First-principles data

compound; symmetry; functional; bulk elastic modulus [GPa]
Sn₃SiGe₃C; R3m, rhombohedral; DFT (PBE); 61
Ni6Al5In4; R3; PET-OMat-S (machine-learned potential); 112